Si dangling bond (backed by one Ge, one O and one Si) with added F near the interface of SiO2 on Si0.5Ge0.5(001) strained to Si, Si0.5Ge0.5 side of interface 2, d = 0.7 Å by DFT (r2SCAN) (remark: one site in one model; the site was built around H, so may be tight; a lower structure may be missing; not checked against measurements) → energy required to remove the F atom to a free neutral atom at fixed defect charge 0 5.80 eV, energy cost of removing the bound F as a free atom with the Fermi energy at the valence band edge Ev of Si0.5Ge0.5 5.80 eV, F removal energy referenced to the free atom at EF = (Ec + Ev)/2 of Si0.5Ge0.5 (positive if bound) 5.80 eV, binding energy with respect to free atomic fluorine for a Fermi level at the Si0.5Ge0.5 conduction-band edge (positive means favourable) 5.80 eV